First-principles data

VTaTi2Si4 (space group Pmm2, #25)
functional: vdW-DF-cx
density of states within about 0.2 eV of the Fermi energy: 0.520 states/eV per atom

PbCdCs2Br6 (space group Fm-3m, #225), (001)-plane biaxial strain: +2%, cell clamped out of plane
functional: PBE
me*: 0.27 m_e

Al3InZn2O8 (space group Cm, #8), uniaxial strain ε = +2% along [100]
functional: PBE
calculated minimum direct band gap: 2.014 eV

AlB7N6P2 (space group Pm, #6)
functional: GFN1-xTB (tight binding)
calculated energy band gap: 0.0 eV

Ga5InN6 (space group Cm, #8), biaxial ε∥ = -1%, (001) plane
functional: GFN1-xTB (tight binding)
V/N: 13 A^3/atom

Sn2GaN (space group P63/mmc, #194)
functional: WC
heat of formation: 0.2 eV per atom

V2W2Se3Te5 (space group P3m1, #156), treated as non-magnetic
functional: PBEsol
remark: doubtful
density of states within about 0.4 eV of the Fermi energy: 0.502 states/eV per atom

BiTeCl, sheet, -0.8% uniaxial strain along a shortest lattice vector
functional: SevenNet-0 (machine-learned potential)
E_strained − E_unstrained: 0.192 meV/atom
uniaxial membrane stress (negative in compression): -0.142 N/m

ordered Ga0.5Al1.5O3 (space group R3, #146), +3% shear, axes [11-20] and [1-100]
functional: PBEsol
remark: doubtful
harmonic mean of the directional hole effective masses: 1.628 m_e

Zr2HfGeO8 (space group Cm, #8)
functional: HSE06@PBE
calculated energy band gap: 5.1 eV

Ba2O3 (space group I41md, #109)
functional: PBE+D3
heat of formation: -2.1 eV per atom

ordered W0.5Mo0.5S2, sheet
functional: PBE
electron affinity: 4.1 eV

Nb5MoN6 (space group P-6m2, #187)
functional: PET-OMat-S (machine-learned potential)
elastic constant C44: 176.0 GPa
νH: 0.276
isotropic aggregate VP: 8.127 km/s
aggregate shear-wave velocity VS: 4.522 km/s
Debye temperature from elastic constants: 678.6 K

Hf5CN4 (space group R-3m)
functional: PBEsol
V/N: 12 A^3/atom

Pt2Fe5 (space group C2/m, #12)
functional: PBEsol
heat of formation: 0.0 eV per atom

Ta2Si3C5 (space group R3m, #160)
functional: PET-OMat-S (machine-learned potential)
incompressibility: 196 GPa